At the r2SCAN+rVV10 level, Pnnm Pd2B(101) on P4/nmm SnO(001) shows a shortest distance across the interface of 2.64 Å and a dipole-induced potential shift at the interface of 1.24 eV.